{"formula": "YSc2InN4", "sg": "P4/mmm", "xc": "MACE-MPA-0 (machine-learned potential)", "remark": "without LO-TO splitting", "maximum zone-center phonon frequency (no LO-TO splitting) [cm-1]": 491}
{"formula": "CoP₂O₆", "sg": "P3̄1m", "xc": "GGA-PBEsol", "remark": "not the ground state; without LO-TO splitting", "maximum zone-center phonon frequency (no LO-TO splitting) [cm-1]": 844}
{"formula": "Ca₃SeC₃", "sg": "Cmmm", "xc": "vdW-DF-C09", "remark": "without LO-TO splitting", "maximum zone-center phonon frequency (no LO-TO splitting) [cm-1]": 1675}
{"formula": "TiNI", "sg": "P4/nmm", "xc": "rVV10", "remark": "without LO-TO splitting", "maximum zone-center phonon frequency (no LO-TO splitting) [cm-1]": 629}
{"formula": "cubic TiS₂", "case": "shear strain of +6.75% between the [110] and [001] directions", "xc": "LDA", "remark": "without LO-TO splitting", "maximum zone-center phonon frequency (no LO-TO splitting) [cm-1]": 403}
{"formula": "CrB-type YSi", "xc": "LDA", "remark": "without LO-TO splitting", "maximum zone-center phonon frequency (no LO-TO splitting) [cm-1]": 356}
{"formula": "TaNb₂Si₆", "sg": "C222", "xc": "GGA-PBEsol", "remark": "without LO-TO splitting", "maximum zone-center phonon frequency (no LO-TO splitting) [cm-1]": 402}
{"formula": "Pb₆SiO₈", "sg": "F4̄3m", "xc": "GGA-PBEsol", "remark": "without LO-TO splitting", "maximum zone-center phonon frequency (no LO-TO splitting) [cm-1]": 819}
{"formula": "MgHfPd2", "sg": "P4/mmm", "xc": "MACE-MPA-0 (machine-learned potential)", "remark": "without LO-TO splitting", "maximum zone-center phonon frequency (no LO-TO splitting) [cm-1]": 260}
{"formula": "Heusler TiCu₂Al", "case": "(001)-plane biaxial strain: -1.6%", "xc": "r²SCAN", "remark": "without LO-TO splitting", "maximum zone-center phonon frequency (no LO-TO splitting) [cm-1]": 311}
{"formula": "Ga₆P₃As₂Sb", "sg": "P3m1", "xc": "r²SCAN", "remark": "without LO-TO splitting", "maximum zone-center phonon frequency (no LO-TO splitting) [cm-1]": 372}
{"formula": "AlP", "sg": "P42/mnm", "xc": "HSE06", "remark": "without LO-TO splitting", "maximum zone-center phonon frequency (no LO-TO splitting) [cm-1]": 470}